Computed values

| formula | symmetry | case | method | remark | result |
|---|---|---|---|---|---|
| α-cristobalite SiO₂ (101) with a trimethylsiloxy grafting density of 2.4 nm⁻² and a surface OH density of 2.4 nm⁻² | - | Hf atom (in a molecule with no bond to the surface; bonded to 4 N) of intact adsorbed Hf(NEtMe)4, coverage 0.61 × 10¹⁴ cm⁻² | HSE06 ΔSCF on r²SCAN+rVV10 geometries | not checked against measurements; one of several forms of this termination; less sure for a transition metal in a compound | Hf 4f7/2 binding energy shift relative to Hf bonded to 4 N in gas-phase Hf(NEtMe)4 -0.60 eV |
| an intermediate of the gas-phase ligand exchange TiHI3 + BH3 → TiH2I2 + BH2I | - | singlet, with both the old and the new bonds | PW6B95-D3(BJ)//ωB97X-D3(BJ) | not checked against measurements | ΔH(298 K) relative to separated reactants -114.5 kJ/mol |
| amorphous In-Ga-Zn oxide (In:Ga:Zn = 1:1:2) | - | O atom (bonded to 4 Zn; 3.11 Å from the defect) at an O vacancy with one H 3.7 Å away (charge -1; as H on metal; the missing O was bonded to 2 Ga and 1 Zn; the metals nearest to the vacant site are Zn at 1.4 Å, In at 1.9 Å, Zn at 2.3 Å, Ga at 3.0 Å and Zn at 3.3 Å) | DFT (r2SCAN) | not checked against measurements; a learned potential made the glass; metals trap two of the electrons, and in HSE06 such forms are almost never as stable as charge +1; without the cell's charged background, about 0.2 eV higher per unit of positive charge; with the core hole its sign may differ | O 1s binding energy shift without final-state effects, relative to the O average in the defect-free film -0.04 eV; initial-state O 1s core-level binding energy shift relative to the same atom in the defect-free structure 0.19 eV |
| clean Mo(110) | - | band of the symmetric Mo-C stretch of C bonded to three Mo and O (one mode per cell) at the reacting site after the step CoCp(CO)2 → Co(C5H5)(CO)* + CO*, cell area 1.1 nm² | rev-vdW-DF2 | such values missed their lab check in r2SCAN+rVV10; the product may have lower forms | band position (harmonic approximation) 513 1/cm |
| first reaction intermediate as H₃O⁺ in aqueous solution hydrolyses the Si-N bond of Si(NH₂)₃-NH₂ (a Si₃N₄ cluster model) | - | 1 further explicit water, etchant at 1 mol/L, associative path; at this point: adduct | ωB97M-V/SMD//B3LYP-D4 | - | Wiberg bond index (WBI) for the Si-N bond to the departing group 0.46; partial charge on the central Si from IAO population analysis 1.73 e; IAO atomic charge on the departing N atom -0.77 e; Wiberg bond order (WBO) of the new silicon–oxygen bond 0.34 |
| elementary step NH₃* → NH₂* + H* on Rh(211) precovered with 1.7 cyclopentadienyl groups per nm² | - | surface cell area 1.78 nm² | rev-vdW-DF2 | not checked against measurements; the search may have missed a lower arrangement of the layer | reaction energy at infinite separation of the adsorbed species -0.50 eV |
| the reaction Si3H8* → SiH3SiHSiH3* + H* on Si-terminated CoSi2(111) precovered with 3.4 acac per nm² | - | 1.49 nm² cell, acac: acetylacetonate | harmonic transition-state theory on RPBE//rev-vdW-DF2 | the layer has a lower arrangement that the search missed; the barrier may be too high, as the path starts above the reactants' lowest state; the surface itself rearranges; the layer rearranges into a higher form than its reference, and a lower one may exist; the barrier may be too low, as DFT didn't follow the whole path | log10(reaction probability per collision from the gas) at 300 °C, site blocking by the layer ignored -26.8 |
| Zr in place of one Si atom 5.4 Å below the Sc-terminated ScSi(010) surface | - | axes c < a < b | RPBE on rescaled rev-vdW-DF2 geometries | the same calculation in rev-vdW-DF2 missed its lab check on pure metals; run without spin, though it may be magnetic | Zr_Si defect formation energy with chemical potentials from solid Zr and solid Si 3.62 eV |
| bare silicon (001) surface with a 2×1 reconstruction | - | band of the symmetric Ge-H stretch of GeH2 bonded to two Ge (one mode per cell) at the reacting site after the step Ge2H6(g) → Ge2H5* + H* (at the two atoms of one dimer (bare Ge and bare Ge)), cell area 2.4 nm² | rev-vdW-DF2 | the product may have lower forms | ⟨d⟩ of the stretching bonds 1.548 Å |
| amorphous Si2N2O with 1.7 NH2, 3.4 OH and 3.4 NH per nm² | - | etch step (*NH)(*O)SiF2 + HF(g) → (*NH)SiF3 + *OH (HF breaking the Si-O back bond; once the site has reacted with 1 HF), at the Si that starts bonded to F at 1.58, F at 1.60, O at 1.62 and N at 1.68 Å, whose 1.62 Å bond breaks, 1.18 nm² cell | r²SCAN+rVV10 | its edge-sharing tetrahedra may be unusually reactive; one patch of a glass that a learned potential made; one site of one small amorphous model; the surface is metastable, as it has a lower form | Si–F distance of the newly created bond at the product geometry 1.63 Å; O–H distance of the newly created bond at the product geometry 0.97 Å |
| AlSb | F-43m, #216 | sodium-on-aluminum substitution (Na_Al), [defect] = 1×10²⁰ cm⁻³, q = -2, ignoring scattering from mobile carriers | r²SCAN + T-matrix and Boltzmann transport | this method missed its lab check on dopants that give free carriers; the defect's scattering is probably a little low | κ_L at 200 K 21.9 W/mK; κ_L at 400 K 14.2 W/mK; κ_L at 600 K 10.8 W/mK |
| Ga₂O₃ with an amorphous structure | - | Ga atom (bonded to 5 O; 3.41 Å from the defect) at interstitial H (charge -1; as H on metal; nearest metals Ga at 1.5 Å, Ga at 2.6 Å, Ga at 3.4 Å, Ga at 3.4 Å and Ga at 3.5 Å) | HSE06 on r²SCAN geometries | such values missed their lab check; a learned potential made the glass; usually not the lowest form at this charge | gallium-71 quadrupolar coupling C_Q -20.5 MHz |
| amorphous HfO2 with 6.7 OH per nm², then modified (added HCl: 3.3 per nm²) | - | recoil ejection of HfCl(OH2) from the surface, kick along the outward normal to the group fragment of 1 Hf, 1 Cl, 1 O and 2 H as a whole, which has 5 Hf-O bonds to the surface and whose Hf lies 2.37 Å below the highest atom, 1.19 nm² cell at 0 K, one trajectory after a recoil of 11.6 eV, the departing fragment being the kicked atoms with any ligands that hung on them, less any that have broken away | r²SCAN molecular dynamics | may be off, as the trajectory didn't conserve energy well; a learned potential made the glass | kinetic energy associated with the fragment's normal velocity at 283.3 fs 0.31 eV; kinetic energy associated with the fragment's normal velocity at 380.8 fs 0.30 eV; kinetic energy associated with the fragment's normal velocity at 430.3 fs 0.46 eV |
| clean rutile GeO₂(110) slab | - | ordered monolayer of the amine C4H11N (R-NH2 → RNH2*, R = butyl) | optB88-vdW on rev-vdW-DF2 geometries | this kind of calculation missed its lab check; sensitive to the slab's thickness; at one density or more, not every molecule is bonded to the surface | SAM packing density with the lowest energy per adsorbate (2.8 vs 3.74 vs 4.2) 2.80 molecules/nm² |
| AlN(0001) with a 3:4 ratio of adsorbed F to top-layer Al | - | surface Al atom (bonded to 3 N and F; 1.8 Å below the adsorbate-free surface's top heavy atom) beside intact adsorbed H2O, coverage 1.00 × 10¹⁴ cm⁻² | r²SCAN ΔSCF on r²SCAN+rVV10 geometries | its lab check passed, but had no case like this; the slab has an unscreened polarization field; the slab's own field lowers the top's lines by roughly 0.55 eV against the substrate's; its calibration, in a metal, may not carry over; a bond of the surface opens | Al 2p3/2 core ionization energy (relative to the vacuum level of the surface with no adsorbate, calibrated using one experimental peak) 81.04 eV |
| RhCl₃ adsorbed on the mixed aluminum/rhodium-terminated (110) face of RhAl already covered with 7.9 CH₃ species per square nanometer | - | surface cell area 1.01 nm² | rev-vdW-DF2 | an adsorbed state may be short-lived | smallest bond length between Rh of the adsorbate and Al of the surface 2.42 Å; shortest bond from adsorbate Rh to surface Rh 2.75 Å; smallest bond length between Cl of the adsorbate and Rh of the surface 2.49 Å; smallest bond length between Cl of the adsorbate and Al of the surface 2.50 Å; maximum Rh-Cl bond length within the adsorbate 2.37 Å |